r2SCAN with HSE06 band edges predicts that Zr on Si's site in HfSiO4 (I41/amd) (in the growth that favours it most) has a formation energy with Fermi level in mid gap of 2.98 eV.